With a mean-field microkinetic model on optB88-vdW//rev-vdW-DF2 (worse than guessing on published processes), we obtain for thermal ALD of NiSi on Ni/Si-terminated NiSi(010) (axes b < a < c) from NiCp2, then SiHCl3, then H2 (doses: 10 Pa for 2 s then 100 Pa for 10 s then 100 Pa for 10 s, with 5 s purges) (remark: this model missed its lab check; growth from the precursor alone may be false; the model has no sink for the precursor's carbon, so any that stays limits growth; some by-products' volatility is assumed; saturation is unsure, as dense layers rebuild the surface; no growth of NiSi; that may be false, as this functional puts deposition too far uphill; not yet steady) a net per-cycle Ni growth at 100 °C of 0.021 atoms/nm² and a net per-cycle Si growth at 100 °C of 0.00 atoms/nm².
Calculations on thermal atomic layer deposition of Ni on Ni(111) using Ni(CO)$_{4}$, O$_{3}$ and H$_{2}$, pulsed in that order (doses: 10 Pa for 2 s then 100 Pa for 10 s then 100 Pa for 10 s, with 5 s purges) with a mean-field microkinetic model on RPBE//rev-vdW-DF2 (worse than guessing on published processes) (remark: this model missed its lab check; the model has no sink for the precursor's carbon, so any that stays limits growth; saturation is unsure, as dense layers rebuild the surface; unlimited, CVD-like growth from an endless supply of gas) yield a net per-cycle Ni growth at 100 °C of 740 atoms/nm², a net per-cycle Ni growth at 200 °C of 80000 atoms/nm², a net per-cycle Ni growth at 300 °C of 170000 atoms/nm² and a net per-cycle Ni growth at 400 °C of 160000 atoms/nm².
Calculations on thermal ALD of NiSi2 on Si-terminated NiSi2(111) from Ni(iPr-dad)2, then SiH3Cl (doses: 10 Pa for 2 s then 100 Pa for 10 s, with 5 s purges, iPr-dad: 1,4-diisopropyl-1,4-diazabutadiene) with a mean-field microkinetic model on optB88-vdW//rev-vdW-DF2 (worse than guessing on published processes) (remark: this model missed its lab check; growth from the precursor alone may be false; the model has no sink for the precursor's carbon, so any that stays limits growth; some by-products' volatility is assumed; self-limited growth, with solid Si3N4 favoured; not yet steady) yield a net per-cycle Ni growth at 300 °C of 0.32 atoms/nm² and a net per-cycle Si growth at 300 °C of 0.63 atoms/nm².
Calculations on thermal ALD of Ni$_{2}$Si on Ni-terminated δ-Ni$_{2}$Si(100) (b < a < c setting) using Ni(PF$_{3}$)$_{4}$ followed by SiH$_{2}$I$_{2}$ (doses: 10 Pa for 2 s then 100 Pa for 10 s, with 5 s purges) with a mean-field microkinetic model on rev-vdW-DF2 (worse than guessing on published processes) (remark: this model missed its lab check; growth from the precursor alone may be false; some by-products' volatility is assumed; saturation is unsure, as dense layers rebuild the surface; by-products leave only because the model's crowding weakens their binding; unlimited, CVD-like growth from an endless supply of gas, off the film's composition; not yet steady) yield a net per-cycle Ni growth at 100 °C of 0.71 atoms/nm², a net per-cycle Si growth at 100 °C of 1.4 atoms/nm², a net per-cycle Ni growth at 200 °C of 0.49 atoms/nm², a net per-cycle Si growth at 200 °C of 0.97 atoms/nm², a net per-cycle Ni growth at 300 °C of 0.48 atoms/nm² and a net per-cycle Si growth at 300 °C of 0.96 atoms/nm².